Q: What does r2SCAN give for decohesion at a (0001) layer of nickel atoms substituting for ruthenium in hexagonal Ru (ruthenium metal) (space group P63/mmc) (Γ_Ni = 3.95 nm⁻² (1 per 4 primitive 2D cells), cell charge q = 0, cut between atomic planes spaced by 2.13 Å, post-cleavage state with Ni on the geometry-optimized surface)?
A: The work function (of the face with Ni) is 4.9 eV.